Computed values

ordered Mg0.2Cd0.8S (I-4, No. 82)
functional: PET-OMAD-S+D3(BJ) (machine-learned potential)
bulk elastic modulus: 64 GPa

CaFeCoP2 (I-4m2, No. 119)
functional: MACE-MPA-0 (machine-learned potential)
bulk elastic modulus: 47 GPa

Ca2PBr (R-3m)
functional: PET-OMAD-S (machine-learned potential)
bulk elastic modulus: 36 GPa

Mg4AuGa (I422)
functional: PET-OMat-S (machine-learned potential)
bulk elastic modulus: 55 GPa